Compound & Space group & System & Method & ΔV/V$_0$ [%] \\
\hline
lanthanum lutetium aluminum oxide (LaLuAl$_2$O$_6$) & No. 121 & under an applied pressure of 6 GPa & DFT-PBE & -2.919 \\
LuYAl2O6 & No. 123 & external pressure of 4 GPa & DFT-PBEsol & -1.751 \\
thallium bismuth sulfide (TlBiS$_2$) & No. 166 & under an applied pressure of 4 GPa & DFT-r2SCAN & -7.130 \\
hafnium zirconium oxide (HfZrO$_4$) & No. 166 & under an applied pressure of 4 GPa & DFT-PBEsol & -1.472 \\